Simulation summary

rhombohedral bismuth(III) telluride in R-3m, rhombohedral, point defect Co<sub>i</sub> by DFT-HSE06 => Co–Te nearest-neighbour bond length for charge +2 2.58 Å, Co–Te nearest-neighbour bond length for charge +1 2.84 Å